surface reaction cyclo[CH(O)CH₂CH₂CHCHCH₂CH₂CH](ads) → cyclo[C(O)CH₂CH₂CHCHCH₂CH₂CH](ads) + H(ads) on Cu(111)
functional: harmonic transition-state theory on rev-vdW-DF2
remark: this method missed its lab check on barriers
log10 of the forward rate constant in s⁻¹ (200 °C): 7.3
log10 of the forward rate constant in s⁻¹ (300 °C): 8.3
log10 of the forward rate constant in s⁻¹ (400 °C): 9.0
log10 of the backward rate constant in s⁻¹ (300 °C, per site at unit coverages): 4.1

reaction H2* → 2 H* on Si-terminated tetragonal MoSi2(112) precovered with 3.2 CH per nm², periodic surface cell of 1.24 square nanometres
functional: harmonic transition-state theory on r2SCAN+rVV10//rev-vdW-DF2
remark: the same calculation in rev-vdW-DF2 missed its lab check on clean surfaces' barriers; the surface itself rearranges
log10 of the forward rate constant in s⁻¹ (200 °C): 5.1
log10 of the forward rate constant in s⁻¹ (300 °C): 6.0
log10 of the forward rate constant in s⁻¹ (400 °C): 6.6
log10 of the backward rate constant in s⁻¹ (300 °C, per site at unit coverages): -4.2
log10 of the reaction probability per collision from the gas (300 °C, if the layer doesn't block it): -5.9

*AlH(CH₃)₂F → *Al(CH₃)₂F + *H on RuAl(100) (Al-terminated)
functional: optB88-vdW//rev-vdW-DF2
remark: this method puts whole depositions too far uphill
reaction energy (each species adsorbed separately): 0.27 eV

bare HfO₂(1̄11) in the monoclinic phase, reaction Hf(NMe2)3* → Hf(NMe2)2* + NMe2* (further dissociation; following Hf(NMe2)4 → Hf(NMe2)3* + NMe2*; the grafted Hf is bonded to three O of the surface), 1.31 nm² simulation cell
functional: r2SCAN+rVV10
zero-point correction to the activation barrier: -0.02 eV
zero-point correction to the reaction energy: -0.02 eV

CH2CNC adsorbed on Co(0001)
functional: rev-vdW-DF2
remark: this method missed its lab check
formation energy (against CH4(g), NH3(g) and H2(g)): 4.73 eV

dissociative electron attachment to gas-phase H₂O₂ yielding H⁻ and HO₂, parent molecule: hydrogen peroxide
functional: PBE0-D3(BJ)//ωB97X-D3(BJ)
remark: not checked against measurements
thermochemical threshold energy at 0 K: 2.82 eV

amorphous In-Ga-Zn oxide (In:Ga:Zn = 1:2:1), O atom (bonded to 2 Ga and 1 Zn; to 3 Ga and 1 Zn without the defect; 3.81 Å from the defect) at an O vacancy holding two H (charge +2; as one H on metal and a hydroxyl; the missing O was bonded to 1 Ga and 3 Zn; nearest metals Zn at 1.8 Å, Zn at 1.9 Å, Zn at 2.1 Å, Ga at 2.4 Å and In at 3.4 Å)
functional: HSE06 on r2SCAN geometries
remark: such values missed their lab check; a learned potential made the glass
quadrupole coupling C_Q of ¹⁷O: -3.57 MHz

the gas-phase reaction Te(iPr)2 + HF → Te(iPr)F + C3H8
functional: CCSD(T)//PBE0-D3(BJ)
remark: not checked against measurements
reaction enthalpy at 298 K: 23.1 kJ/mol

Ge-doped rutile TiO₂ (2 Ge replacing Ti in 8 formula units), one quasi-random cell, stress-free, space group Imm2, the ideal rutile cell's axes a ≤ b, single domain at 0 K and fixed strain
functional: LDA
remark: the same calculation in r2SCAN+rVV10 missed its lab check; a very soft mode makes the permittivity uncertain along one axis; functionals disagree on whether it's polar; undoped rutile TiO2 comes out much too soft
lowest principal static permittivity: 68.1
middle principal static permittivity: 327
highest principal static permittivity: 374

a-Al₂O₃, one He atom, in one cell's bottleneck window, ringed by 5 aluminum and 5 oxygen atoms, centered 1.76 Å from the nearest atom of the unperturbed matrix, closest approach 1.86 Å between helium and aluminum
functional: r2SCAN+rVV10
remark: not checked against measurements; a learned potential made the glass
barrier to permeation (highest point of the easiest path through the glass, relative to the free gas): 1.36 eV
barrier to diffusion (highest point of the easiest path through the glass, relative to the lowest site): 1.27 eV
zero-point correction to the barrier to permeation: 0.08 eV

low-density a-InGaZnO₄ (ρ = 4.75 g/cm³), Ga atom (bonded to 4 O; 3.81 Å from the defect) at interstitial H (charge -1; as a hydroxyl; nearest metals Zn at 2.5 Å, In at 2.9 Å, Ga at 3.3 Å, Ga at 3.4 Å and Zn at 3.6 Å)
functional: LAK on r2SCAN geometries
remark: such values missed their lab check; a learned potential made the glass; it may ionize in a larger cell; metals trap two of the electrons, and in HSE06 such forms are almost never as stable as charge +1
quadrupole coupling C_Q of ⁷¹Ga: -5.2 MHz

gaseous Si(nBu)F3, name: butyltrifluorosilane
functional: ωB97X-D3(BJ)
Si-C distance (center to ligand): 1.834 Å
Si-F distance (center to ligand): 1.586 Å
C-Si-F angle: 112 degrees
F-Si-F angle: 107 degrees

methyl-terminated OSG (SiCOH) with Me/Si ≈ 0.67 (Si₂₇C₁₈O₄₅H₅₄ cell), reaction Si-O + HF → Si-F + H-O of one molecule with one Si-O bond, for one 1.63 Å Si–O bond selected for low transition-state energy, attacked Si coordinated by 3 O and 1 C, leaving O by 2 Si, Si–O–Si angle 134°
functional: PBE0-D3(BJ) on r2SCAN+rVV10 geometries
remark: the glass is a bond-switching model; the highest of 2 saddles
calculated gap of the cell at Γ (at the transition state): 7.88 eV

bulk Si (Fd-3m) containing Bi_Si defects at a site fraction of 0.781% (3.9×10²⁰ cm⁻³), host at its undoped r2SCAN lattice constants, with an ordered array of neutral impurities
functional: r2SCAN
remark: not checked against measurements
change from spin-orbit coupling in the Fermi level's depth in the band (undoped host with as many electrons in rigid bands): 0.000 eV

one Ni atom on free-standing monolayer 1T-SnS2 with two S vacancies, one in each face and as close as they can be, at the transition state for passing through
functional: r2SCAN+rVV10
distance from the sheet's mid-plane: 0.34 Å
Bader charge of Ni: 0.01 e
Hirshfeld moment of Ni: 0.00 μB
net spin moment: 0 μB
shortest Ni-S distance: 2.15 Å
shortest Ni-Sn distance: 2.42 Å

WO3 (P21/c), C on O's site, on the 4e site with 2 W neighbours at a mean 1.97 Å, with the pure elements as reservoirs
functional: HSE06
remark: a lower state may be missing; an unsure finite-size correction; not checked against measurements
formation energy with Fermi level in mid gap: -2.70 eV
most stable charge with Fermi level in mid gap: 6 e
formation energy with Fermi level at valence band top (charge +6): -12.01 eV